Relaxed structures from a DFT study of these cases:
- C on Ga's site with added H near the interface of SiO2 on the polar faces of GaN
- C on Ga's site near the interface of SiO2 on the polar faces of GaN

They can include metastable forms and reference structures, such as a clean host or a free molecule. Learned potentials proposed many of the starting structures, and made any amorphous part.

A periodic cell (CGa78H7N75O73Si33, charge +1, net moment 1 μB), relaxed in r2SCAN:
267
Lattice="11.4786 0 0 -0.4415 11.4701 0 0.483 -0.349 25.1699" pbc="T T T"
N 2.286 8.858 0.422
N 8.454 7.208 0.498
N 4.588 11.128 0.59
N 9.373 4.188 0.697
N 6.241 4.885 0.732
N 3.206 5.741 0.702
N 0.108 6.487 0.704
N 5.402 8.019 0.67
N 1.877 0.47 0.847
N 10.698 9.575 0.821
N 7.716 10.369 0.835
N 10.306 1.197 0.907
N 7.19 1.933 0.894
N 0.998 3.477 0.851
N 4.095 2.735 0.961
Ga 8.005 5.438 1.241
Ga 1.867 7.072 1.242
Ga 10.248 7.745 1.231
Ga 4.055 9.363 1.173
Ga 3.708 0.894 1.33
Ga 4.984 6.204 1.333
Ga 7.196 8.56 1.284
Ga 1.016 10.1 1.305
Ga 6.75 0.121 1.369
Ga 8.969 2.439 1.431
Ga 2.749 4.008 1.43
Ga 11.111 4.749 1.352
Ga 0.553 1.712 1.498
Ga 5.868 3.19 1.507
Ga 9.445 10.9 1.489
N 8.048 5.501 3.242
N 1.883 7.055 3.243
N 10.246 7.788 3.23
N 7.185 8.548 3.246
N 4.063 9.34 3.183
N 6.74 0.129 3.344
N 3.663 0.903 3.325
N 11.134 4.733 3.32
N 4.969 6.256 3.281
N 1.004 10.082 3.277
N 0.568 1.688 3.425
N 8.938 2.445 3.392
N 5.852 3.193 3.428
N 2.752 3.988 3.372
N 9.403 10.854 3.422
Ga 5.392 8.066 3.805
Ga 6.303 5 3.936
Ga 3.201 5.781 3.927
Ga 0.103 6.532 3.893
Ga 8.501 7.268 3.887
Ga 2.329 8.826 3.902
Ga 10.729 9.549 3.942
Ga 4.527 11.094 3.932
Ga 1.898 0.387 3.96
Ga 10.275 1.178 4.027
Ga 7.177 1.912 4.004
Ga 4.068 2.687 3.997
Ga 0.986 3.484 3.997
Ga 9.363 4.248 3.954
Ga 7.622 10.322 3.951
N 5.385 8.083 5.764
N 1.883 0.387 5.921
N 0.99 3.473 5.937
N 9.353 4.254 5.914
N 6.279 4.995 5.897
N 3.228 5.781 5.9
N 0.109 6.532 5.878
N 8.513 7.291 5.859
N 2.335 8.835 5.888
N 10.737 9.566 5.905
N 7.609 10.311 5.938
N 4.531 11.097 5.921
N 10.267 1.162 5.982
N 7.154 1.926 5.95
N 4.061 2.695 5.959
Ga 8.924 2.46 6.541
Ga 11.133 4.738 6.531
Ga 4.993 6.325 6.455
Ga 1.883 7.044 6.494
Ga 10.254 7.805 6.537
Ga 7.133 8.52 6.452
Ga 4.104 9.311 6.467
Ga 6.74 0.142 6.564
Ga 3.635 0.895 6.561
Ga 0.582 1.678 6.571
Ga 5.836 3.227 6.558
Ga 2.746 4.006 6.561
Ga 8.038 5.518 6.578
Ga 1.003 10.091 6.577
Ga 9.395 10.814 6.553
H 6.754 6.801 7.318
N 1.882 7.049 8.42
N 6.749 0.179 8.518
N 3.667 0.85 8.516
N 0.604 1.664 8.531
N 8.906 2.459 8.469
N 5.818 3.333 8.513
N 2.752 4.063 8.505
N 11.13 4.718 8.474
N 10.151 7.812 8.498
N 4.375 9.075 8.534
N 9.37 10.765 8.507
N 8.022 5.509 8.57
N 5.052 6.722 8.591
N 6.753 8.484 8.608
N 1.049 10.065 8.555
C 5.399 8.087 8.693
Ga 10.243 1.159 9.024
Ga 0.095 6.531 9.007
Ga 7.143 2.003 9.148
Ga 4.05 2.731 9.078
Ga 9.373 4.215 9.149
Ga 1.91 0.387 9.247
Ga 0.979 3.474 9.2
Ga 3.194 5.859 9.21
Ga 2.365 8.746 9.162
Ga 10.733 9.534 9.228
Ga 7.579 10.353 9.207
Ga 4.591 11.09 9.162
Ga 6.264 5.09 9.303
Ga 8.398 7.277 9.258
N 10.217 1.177 10.895
N 0.215 6.537 10.864
N 3.975 2.754 10.953
N 7.11 1.963 11.088
N 9.348 4.216 11.078
N 3.248 5.781 11.107
N 2.402 8.807 11.071
N 7.716 10.346 11.122
N 4.531 11.123 11.108
N 0.893 3.436 11.213
N 8.481 7.287 11.197
N 1.923 0.408 11.287
N 6.197 4.978 11.273
N 10.789 9.489 11.252
Ga 11.101 4.855 11.619
N 5.478 8.055 11.589
Ga 4.17 9.296 11.575
Ga 6.788 0.157 11.721
Ga 3.75 1.038 11.748
Ga 0.419 1.568 11.717
Ga 8.913 2.421 11.677
Ga 5.704 3.129 11.746
Ga 10.333 7.601 11.69
Ga 9.52 10.899 11.697
Ga 2.717 4.011 11.799
Ga 8.006 5.458 11.797
Ga 1.899 7.014 11.782
Ga 1.108 10.03 11.911
Ga 7.232 8.617 11.996
Ga 4.916 6.304 12.073
O 10.618 6.069 13.055
O 10.945 0.336 13.19
O 4.884 2.042 13.206
H 2.725 3.984 13.323
H 1.687 6.935 13.288
O 8.955 2.031 13.439
O 6.681 -0.166 13.458
O 8.186 5.314 13.577
O 1.506 9.75 13.643
O 7.598 9.011 13.742
O 4.773 6.187 13.893
Si 9.834 0.971 14.277
Si 9.608 5.598 14.264
Si 7.124 10.392 14.452
Si 4.969 2.434 14.817
O 8.501 11.209 14.832
O 6.094 3.619 14.869
O 3.205 8.066 14.88
Si 2.412 9.477 14.94
O 10.164 4.272 14.971
O 3.561 10.636 14.96
Si 3.92 6.643 15.182
O 3.524 2.954 15.314
O 9.628 6.846 15.288
O 2.753 5.519 15.43
O 10.617 1.712 15.471
O 5.424 1.201 15.743
O 0.993 3.51 15.722
O 6.115 10.249 15.726
Si 10.906 3.232 15.961
Si 2.5 4.022 15.98
O 7.376 5.848 16.033
Si 4.743 11.081 15.986
Si 6.788 4.317 16.165
O 1.541 9.539 16.286
Si 8.521 6.95 16.453
O 4.775 6.799 16.59
O 7.916 3.304 16.717
O 8.184 8.525 16.676
O 10.506 9.865 16.858
O 5.623 4.443 17.291
O 10.355 3.367 17.493
Si 0.503 9.581 17.5
Si 9.029 9.649 17.501
O 4.23 10.812 17.494
O 2.669 4.037 17.564
O 8.121 10.973 17.696
Si 5.274 5.924 17.883
O 9.122 6.463 17.874
Si 8.824 3.205 18.066
O 0.532 8.159 18.298
O 0.926 10.785 18.522
O 6.609 6.419 18.705
O 8.581 1.818 18.84
Si 2.755 4.843 18.946
Si 4.879 -0.172 19.026
Si 8.015 0.315 19.004
O 4.077 5.786 18.953
O 9.383 9.185 19.02
O 8.361 4.36 19.115
Si 8.145 5.968 19.074
O 6.423 0.276 19.15
O 1.464 5.791 19.181
O 3.996 1.167 19.292
Si 1.004 7.289 19.583
O 2.881 3.659 20.017
O 4.028 10.05 20.006
Si 1.196 -0.15 20.051
O 2.285 8.029 20.235
O 1.643 1.388 20.287
Si 3.117 2.095 20.302
Si 9.436 10.101 20.364
O 8.148 11.07 20.351
O 8.611 6.626 20.466
O 10.695 11.103 20.472
O 11.251 7.128 20.649
Si 2.872 9.368 20.929
O 1.672 10.445 21.051
Si 9.79 7.367 21.292
O 9.5 8.951 21.488
O 3.945 2.184 21.687
O 5.354 0.037 22.315
O 3.241 8.935 22.465
Si 4.832 1.467 22.803
O 9.682 6.753 22.822
O 5.733 8.958 23.392
O 4.914 4.457 23.502
O 11.065 4.571 23.538
O 2.318 5.043 23.544
O 1.105 7.649 23.499
O 6.047 2.226 23.579
O 9.76 2.217 23.622
O 8.363 4.416 23.629
O 6.977 6.559 23.638
O 1.121 1.205 23.735
O 7.793 -0.244 23.794
O 4.278 6.902 23.784
O 8.319 8.633 23.831
Si 2.271 8.707 23.758
O 9.922 10.649 23.824
Ga 5.609 10.699 23.753
Ga 6.603 3.994 23.943
Ga 0.75 5.897 23.9
Si 8.534 7.045 23.92
O 1.618 10.202 23.871
O 3.708 1.01 23.957
Si 9.788 3.759 24.036
Ga 10.856 0.893 24.092
Si 3.768 5.378 24.068
Si 5.736 7.554 24.062
Si 8.451 10.171 24.229
Si 2.305 0.279 24.251
H 7.647 1.552 25.037
H 1.49 3.071 24.996
H 11.124 9.355 24.975
H 4.656 2.415 25.115

A periodic cell (CGa78H7N75O73Si33, charge +2), relaxed in r2SCAN:
267
Lattice="11.4786 0 0 -0.4415 11.4701 0 0.483 -0.349 25.1699" pbc="T T T"
N 2.281 8.851 0.428
N 8.437 7.202 0.51
N 4.573 11.114 0.593
N 9.36 4.182 0.695
N 6.228 4.884 0.739
N 3.2 5.737 0.706
N 0.096 6.483 0.704
N 5.39 8.013 0.681
N 1.867 0.461 0.842
N 0.985 3.47 0.832
N 10.689 9.562 0.822
N 10.293 1.19 0.899
N 7.177 1.925 0.892
N 7.7 10.351 0.852
N 4.088 2.723 0.954
Ga 7.994 5.429 1.242
Ga 1.857 7.068 1.24
Ga 10.233 7.734 1.228
Ga 4.048 9.351 1.19
Ga 3.698 0.882 1.327
Ga 11.101 4.741 1.338
Ga 4.975 6.202 1.348
Ga 7.175 8.545 1.308
Ga 1.01 10.09 1.3
Ga 6.732 0.114 1.363
Ga 8.957 2.432 1.419
Ga 2.739 3.995 1.404
Ga 0.543 1.706 1.478
Ga 5.858 3.185 1.502
Ga 9.438 10.892 1.474
N 8.04 5.491 3.249
N 1.871 7.052 3.239
N 10.227 7.776 3.237
N 4.061 9.322 3.209
N 6.726 0.122 3.344
N 3.66 0.888 3.325
N 2.739 3.97 3.345
N 11.123 4.724 3.309
N 4.96 6.252 3.305
N 7.159 8.532 3.295
N 0.999 10.068 3.275
N 0.559 1.678 3.408
N 8.931 2.437 3.384
N 5.846 3.189 3.424
N 9.398 10.846 3.412
Ga 1.889 0.378 3.935
Ga 9.357 4.237 3.945
Ga 6.297 4.99 3.946
Ga 3.179 5.762 3.904
Ga 0.096 6.521 3.877
Ga 8.493 7.248 3.894
Ga 5.359 8.049 3.877
Ga 2.326 8.819 3.923
Ga 10.722 9.539 3.923
Ga 7.617 10.329 3.922
Ga 10.269 1.173 4.003
Ga 7.169 1.905 3.987
Ga 4.06 2.681 3.97
Ga 0.976 3.473 3.971
Ga 4.518 11.075 3.952
N 1.873 0.379 5.898
N 7.16 1.915 5.937
N 4.061 2.699 5.933
N 0.97 3.458 5.914
N 9.349 4.245 5.915
N 6.294 4.991 5.907
N 3.188 5.746 5.857
N 0.093 6.519 5.868
N 8.481 7.268 5.918
N 5.363 8.039 5.907
N 2.336 8.827 5.903
N 10.721 9.549 5.891
N 7.617 10.313 5.934
N 4.53 11.078 5.937
N 10.264 1.154 5.965
Ga 7.132 8.531 6.316
Ga 6.738 0.135 6.537
Ga 3.626 0.9 6.516
Ga 0.579 1.668 6.538
Ga 8.925 2.448 6.52
Ga 5.838 3.209 6.531
Ga 2.723 3.983 6.528
Ga 11.129 4.726 6.513
Ga 4.942 6.229 6.488
Ga 1.88 7.028 6.461
Ga 10.259 7.791 6.521
Ga 0.991 10.085 6.544
Ga 9.407 10.815 6.526
Ga 8.029 5.492 6.582
Ga 4.079 9.318 6.657
N 1.904 7.024 8.397
N 6.783 0.157 8.505
N 3.613 0.952 8.468
N 0.604 1.666 8.505
N 8.92 2.447 8.461
N 5.837 3.239 8.499
N 2.69 4.003 8.486
N 11.124 4.708 8.473
N 4.923 6.152 8.451
N 10.248 7.8 8.498
N 0.953 10.107 8.528
N 9.431 10.805 8.493
N 8.015 5.507 8.579
N 4.038 9.398 8.629
H 5.02 7.132 8.707
N 7.098 8.534 8.809
Ga 10.29 1.188 9.009
Ga 0.162 6.499 8.996
Ga 4.533 11.214 9.037
Ga 7.162 1.974 9.123
Ga 4.034 2.742 9.051
Ga 9.376 4.194 9.134
Ga 2.258 8.791 9.053
Ga 1.906 0.393 9.203
Ga 0.963 3.446 9.171
Ga 6.249 4.978 9.246
Ga 3.159 5.748 9.151
Ga 10.737 9.544 9.232
Ga 7.726 10.536 9.246
Ga 8.644 7.16 9.288
C 6.319 8.369 9.756
N 5.767 8.237 10.849
N 10.279 1.193 10.888
N 4.006 2.736 10.941
N 0.264 6.491 10.864
Ga 4.12 9.362 10.904
N 2.377 8.748 11.019
N 4.591 11.176 11.039
N 7.162 1.938 11.074
N 9.369 4.202 11.077
N 3.242 5.742 11.082
N 0.914 3.416 11.22
N 8.586 7.251 11.236
N 7.827 10.412 11.171
N 1.959 0.386 11.271
N 6.233 4.926 11.281
N 10.831 9.472 11.276
Ga 11.123 4.829 11.624
Ga 6.808 0.157 11.738
Ga 3.774 1.01 11.731
Ga 0.476 1.563 11.727
Ga 8.954 2.402 11.675
Ga 5.743 3.044 11.736
Ga 10.453 7.574 11.741
Ga 9.637 10.945 11.724
Ga 2.712 3.938 11.78
Ga 8.04 5.42 11.819
Ga 1.933 6.995 11.784
Ga 1.17 10.014 11.922
Ga 7.577 8.692 12.017
Ga 4.816 5.897 12.126
O 10.66 6.047 13.073
O 11.013 0.366 13.205
O 4.915 2.03 13.206
H 2.866 4.012 13.299
H 1.733 6.928 13.291
O 8.958 1.986 13.434
O 6.669 -0.157 13.467
O 8.207 5.317 13.592
O 1.483 9.745 13.663
O 4.848 6.443 13.81
O 7.387 8.927 13.765
Si 9.852 0.945 14.279
Si 9.633 5.588 14.28
Si 7.08 10.389 14.462
O 8.537 11.115 14.733
Si 4.981 2.43 14.821
O 6.071 3.656 14.867
O 3.169 8.085 14.937
O 10.173 4.247 14.96
Si 2.4 9.511 14.96
O 3.558 10.66 14.97
Si 3.941 6.696 15.169
O 3.518 2.914 15.303
O 2.86 5.476 15.287
O 9.647 6.845 15.29
O 10.603 1.691 15.488
O 1.005 3.515 15.687
O 5.453 1.212 15.752
O 6.109 10.266 15.752
Si 2.519 4.025 15.938
Si 10.92 3.217 15.961
O 7.397 5.847 16.032
Si 4.731 11.098 16.009
Si 6.799 4.321 16.174
O 1.533 9.593 16.303
Si 8.538 6.954 16.461
O 4.808 6.792 16.556
O 7.926 3.296 16.699
O 8.197 8.53 16.662
O 10.503 9.882 16.858
O 5.638 4.448 17.301
O 10.367 3.369 17.485
O 2.671 4.137 17.512
Si 0.496 9.607 17.519
Si 9.031 9.656 17.507
O 4.215 10.824 17.507
O 8.114 10.978 17.684
Si 5.291 5.934 17.881
O 9.14 6.475 17.879
Si 8.833 3.205 18.057
O 0.529 8.175 18.298
O 0.908 10.806 18.543
O 6.626 6.437 18.689
O 8.59 1.819 18.827
Si 2.76 4.88 18.931
O 4.083 5.826 18.937
Si 4.878 -0.164 19.043
Si 8.014 0.32 19
O 9.385 9.197 19.024
O 6.423 0.289 19.14
O 8.362 4.365 19.093
Si 8.156 5.974 19.075
O 1.468 5.815 19.189
O 3.99 1.17 19.301
Si 0.997 7.311 19.592
O 2.899 3.667 19.963
O 4.038 10.053 20.014
Si 1.192 -0.127 20.074
O 2.273 8.059 20.243
O 1.632 1.416 20.29
Si 3.113 2.109 20.301
O 8.147 11.079 20.345
Si 9.434 10.107 20.376
O 8.613 6.622 20.471
O 10.696 11.104 20.505
O 11.243 7.143 20.653
Si 2.875 9.388 20.942
O 1.692 10.484 21.065
Si 9.784 7.37 21.305
O 9.48 8.953 21.494
O 3.936 2.207 21.688
O 5.349 0.047 22.308
O 3.243 8.944 22.472
Si 4.82 1.474 22.8
O 9.673 6.753 22.831
O 5.727 8.954 23.397
O 4.909 4.468 23.495
O 11.056 4.565 23.537
O 1.11 7.638 23.495
O 6.031 2.23 23.587
O 9.744 2.213 23.619
O 8.354 4.422 23.633
O 2.311 5.032 23.551
O 6.962 6.552 23.646
O 1.105 1.189 23.729
Ga 5.588 10.695 23.748
O 7.774 -0.251 23.816
O 4.261 6.908 23.792
O 8.302 8.623 23.84
Si 2.271 8.698 23.762
O 9.9 10.638 23.836
O 3.693 1.002 23.946
Ga 6.592 4 23.944
Ga 0.744 5.89 23.897
Si 8.518 7.036 23.929
O 1.603 10.187 23.876
Si 9.777 3.756 24.033
Ga 10.838 0.885 24.081
Si 3.761 5.378 24.07
Si 5.724 7.551 24.069
Si 2.293 0.267 24.244
Si 8.43 10.158 24.241
H 7.633 1.543 25.035
H 1.473 3.066 24.977
H 11.118 9.338 24.974
H 4.661 2.395 25.109

A periodic cell (CGa78H7N75O73Si33, charge +2), relaxed in r2SCAN:
267
Lattice="11.4786 0 0 -0.4415 11.4701 0 0.483 -0.349 25.1699" pbc="T T T"
N 2.304 8.854 0.446
N 8.459 7.206 0.522
N 4.597 11.119 0.612
N 9.38 4.19 0.715
N 3.216 5.741 0.727
N 0.115 6.49 0.73
N 5.41 8.015 0.696
N 6.249 4.886 0.753
N 10.712 9.566 0.849
N 1.891 0.464 0.86
N 10.314 1.19 0.92
N 7.199 1.928 0.906
N 1.004 3.473 0.855
N 7.724 10.358 0.862
N 4.108 2.725 0.969
Ga 4.072 9.354 1.207
Ga 3.721 0.885 1.344
Ga 8.013 5.439 1.265
Ga 1.877 7.073 1.263
Ga 10.248 7.739 1.26
Ga 7.199 8.552 1.319
Ga 1.034 10.092 1.321
Ga 6.76 0.116 1.382
Ga 8.98 2.437 1.434
Ga 2.759 3.998 1.426
Ga 11.121 4.748 1.361
Ga 4.994 6.204 1.362
Ga 0.565 1.707 1.497
Ga 5.878 3.188 1.514
Ga 9.457 10.894 1.502
N 4.096 9.322 3.231
N 3.683 0.888 3.344
N 11.148 4.734 3.333
N 8.06 5.509 3.271
N 4.979 6.25 3.315
N 1.893 7.059 3.267
N 10.243 7.782 3.27
N 7.187 8.542 3.29
N 1.031 10.068 3.302
N 6.757 0.124 3.36
N 0.585 1.678 3.428
N 8.956 2.448 3.399
N 5.866 3.188 3.436
N 2.761 3.972 3.368
N 9.421 10.847 3.439
Ga 3.201 5.766 3.923
Ga 0.116 6.532 3.905
Ga 8.497 7.272 3.946
Ga 5.41 8.043 3.887
Ga 2.363 8.821 3.94
Ga 1.914 0.379 3.959
Ga 10.29 1.178 4.018
Ga 7.196 1.909 3.997
Ga 4.082 2.68 3.988
Ga 0.994 3.476 3.989
Ga 9.376 4.252 3.959
Ga 6.318 4.991 3.954
Ga 10.75 9.544 3.95
Ga 7.638 10.317 3.966
Ga 4.551 11.081 3.954
N 1.902 0.376 5.929
N 7.187 1.928 5.944
N 0.984 3.461 5.933
N 9.369 4.268 5.926
N 6.309 4.987 5.911
N 3.202 5.746 5.88
N 0.12 6.54 5.902
N 5.42 8.01 5.882
N 10.769 9.559 5.922
N 10.288 1.169 5.979
N 4.078 2.687 5.956
N 8.476 7.304 5.953
N 2.4 8.832 5.951
N 7.639 10.319 5.953
N 4.568 11.08 5.953
Ga 3.657 0.886 6.537
Ga 8.951 2.47 6.526
Ga 5.859 3.21 6.537
Ga 2.738 3.978 6.538
Ga 11.148 4.742 6.527
Ga 4.964 6.224 6.493
Ga 1.909 7.035 6.496
Ga 10.258 7.804 6.544
Ga 9.433 10.824 6.529
Ga 6.778 0.153 6.552
Ga 0.6 1.669 6.556
Ga 8.039 5.516 6.584
Ga 7.129 8.562 6.553
Ga 4.187 9.294 6.565
Ga 1.042 10.079 6.58
N 1.938 7.043 8.445
N 6.816 0.2 8.521
N 3.657 0.877 8.503
N 0.628 1.655 8.527
N 8.948 2.489 8.465
N 5.843 3.218 8.501
N 2.694 3.972 8.495
N 11.142 4.736 8.486
N 4.915 6.088 8.454
N 10.195 7.824 8.516
N 9.475 10.816 8.495
N 7.994 5.543 8.573
N 6.925 8.65 8.624
N 1.093 10.063 8.58
N 4.502 9.256 8.656
H 5.102 7.016 8.805
Ga 10.293 1.201 9.015
Ga 0.13 6.542 9.008
Ga 7.2 2 9.125
Ga 4.048 2.719 9.056
Ga 9.373 4.256 9.132
Ga 4.622 11.248 9.145
Ga 1.926 0.393 9.248
Ga 0.958 3.45 9.184
Ga 6.257 4.952 9.241
Ga 3.16 5.713 9.17
Ga 8.44 7.303 9.229
Ga 2.376 8.743 9.183
Ga 10.778 9.544 9.226
Ga 7.732 10.476 9.188
C 5.69 8.753 9.314
N 5.652 8.511 10.636
N 10.26 1.224 10.891
N 3.987 2.771 10.942
N 0.234 6.55 10.875
N 7.153 1.992 11.072
N 9.349 4.244 11.074
N 3.202 5.763 11.098
N 2.409 8.799 11.118
N 7.804 10.461 11.116
N 4.559 11.239 11.109
N 0.887 3.445 11.231
N 8.501 7.296 11.179
N 1.944 0.418 11.308
N 6.206 4.951 11.276
Ga 4.128 9.435 11.349
N 10.811 9.502 11.262
Ga 11.098 4.872 11.619
Ga 6.836 0.216 11.725
Ga 0.444 1.587 11.742
Ga 8.947 2.446 11.675
Ga 5.727 3.074 11.737
Ga 10.357 7.614 11.698
Ga 9.593 10.957 11.696
Ga 3.744 1.078 11.787
Ga 2.681 3.958 11.788
Ga 8.013 5.475 11.795
Ga 1.89 7.005 11.819
Ga 7.339 8.707 11.785
Ga 1.105 10.055 11.953
Ga 4.783 5.891 12.13
O 10.599 6.084 13.053
O 10.998 0.366 13.191
O 4.863 2.053 13.211
H 2.852 4.011 13.307
H 1.7 6.921 13.325
O 8.918 1.958 13.417
O 6.626 -0.086 13.451
O 8.162 5.325 13.571
O 7.197 8.938 13.576
O 1.448 9.744 13.68
O 4.801 6.448 13.81
Si 9.814 0.912 14.254
Si 9.59 5.588 14.258
Si 7.021 10.364 14.369
O 8.51 11.045 14.642
Si 4.943 2.431 14.831
O 6.028 3.66 14.864
O 10.142 4.229 14.904
O 3.133 8.081 14.94
O 3.537 10.652 14.949
Si 2.37 9.511 14.974
Si 3.901 6.689 15.177
O 3.481 2.905 15.32
O 2.823 5.468 15.295
O 9.619 6.82 15.297
O 10.539 1.668 15.477
O 5.425 1.206 15.746
O 0.963 3.492 15.659
O 6.085 10.247 15.691
Si 10.872 3.202 15.924
Si 2.47 4.014 15.939
O 7.356 5.846 16.03
Si 4.72 11.085 15.987
Si 6.76 4.321 16.169
O 1.52 9.602 16.322
Si 8.505 6.945 16.459
O 4.771 6.787 16.561
O 8.172 8.524 16.641
O 7.887 3.293 16.684
O 10.482 9.874 16.849
O 5.599 4.441 17.298
O 10.328 3.377 17.45
O 2.598 4.123 17.515
Si 0.469 9.602 17.528
Si 9.004 9.65 17.489
O 4.213 10.802 17.487
O 8.085 10.971 17.659
Si 5.254 5.925 17.884
O 9.1 6.475 17.882
Si 8.801 3.203 18.037
O 0.508 8.166 18.297
O 0.877 10.8 18.554
O 6.588 6.424 18.697
O 8.57 1.813 18.801
Si 2.718 4.862 18.936
O 4.04 5.81 18.931
Si 4.857 -0.176 19.025
Si 7.991 0.316 18.977
O 9.359 9.198 19.009
O 6.399 0.287 19.123
O 8.331 4.356 19.08
Si 8.122 5.965 19.078
O 1.431 5.802 19.205
O 3.962 1.154 19.28
Si 0.974 7.305 19.596
O 2.877 3.647 19.963
O 4.016 10.047 20.004
Si 1.171 -0.143 20.089
O 2.259 8.045 20.237
O 1.622 1.396 20.312
Si 3.103 2.091 20.301
O 8.124 11.08 20.324
Si 9.404 10.102 20.366
O 8.588 6.605 20.474
O 10.672 11.09 20.515
O 11.217 7.154 20.653
Si 2.861 9.373 20.94
O 1.67 10.459 21.071
Si 9.756 7.366 21.304
O 9.432 8.946 21.482
O 3.949 2.188 21.674
O 5.358 0.039 22.322
O 3.245 8.928 22.465
Si 4.833 1.474 22.802
O 9.667 6.753 22.831
O 5.73 8.958 23.415
O 4.92 4.465 23.519
O 1.121 7.645 23.518
O 6.048 2.233 23.579
O 9.769 2.218 23.643
O 8.369 4.42 23.648
O 11.068 4.58 23.556
O 2.323 5.036 23.573
O 1.124 1.19 23.749
O 6.973 6.554 23.661
O 7.797 -0.249 23.822
O 4.274 6.909 23.81
Si 2.291 8.698 23.772
O 9.923 10.637 23.846
Ga 5.61 10.701 23.764
Ga 0.759 5.897 23.923
Si 8.53 7.039 23.943
O 8.313 8.626 23.855
O 1.639 10.193 23.888
O 3.709 1.017 23.956
Ga 6.608 3.999 23.957
Ga 10.858 0.884 24.102
Si 9.794 3.762 24.053
Si 3.774 5.38 24.092
Si 5.736 7.554 24.086
Si 2.316 0.273 24.261
Si 8.452 10.162 24.253
H 7.658 1.544 25.048
H 1.492 3.071 25
H 11.14 9.339 25.001
H 4.672 2.396 25.123
